Simulation summary

r²SCAN+rVV10, without spin-orbit coupling, averaged at 300 K, over all directions gives rock-salt burnt lime [Fm-3m, #225] a direction-averaged hole mass of 1.39 m_0. r²SCAN+rVV10, without spin-orbit coupling, averaged at 300 K, over all directions gives Ca2BiI [R-3m, #166] a direction-averaged hole mass of 1.05 m_0. r²SCAN, averaged at 300 K, over all directions gives ordered Mg0.5Zn0.5O [Pna2_1, #33] a direction-averaged hole mass of 3.86 m_0. r²SCAN, averaged at 300 K, over all directions gives Li2BaGeS4 [I-42m, #121] a direction-averaged hole mass of 1.09 m_0.